Computed values

- tetragonal NpOI (P4/nmm, #129): r²SCAN+rVV10 average Bader volume of Np 19.9 Å^3, average Bader volume of O 11.9 Å^3, average Bader volume of I 42.4 Å^3
- orthorhombic HfTi5In6 (Immm, #71): r²SCAN average Bader volume of Hf 18.4 Å^3, average Bader volume of Ti 14.1 Å^3, average Bader volume of In 24.5 Å^3